We ran r2SCAN on Au_Ir (4-fold site) in tetragonal Mg2Ir5GaB2 (P4/mbm, tetragonal) (substituted fraction x = 1/20) (remark: doubtful) and found that its substitution energy is 1.6 eV.